Computed values

An O atom (bonded to 3 Ga; 3.54 Å from the defect) at interstitial H (charge -1; as a hydroxyl; nearest metals Ga at 2.4 Å, Zn at 2.7 Å, In at 2.7 Å, In at 2.9 Å and Ga at 2.9 Å) in a-InGaZnO4 (low density, 4.75 g/cc) was studied in LAK on r2SCAN geometries (remark: such values missed their lab check; a learned potential made the glass; it may ionize in a larger cell; metals trap two of the electrons, and in HSE06 such forms are almost never as stable as charge +1), where its oxygen-17 quadrupolar coupling C_Q equals 5.12 MHz.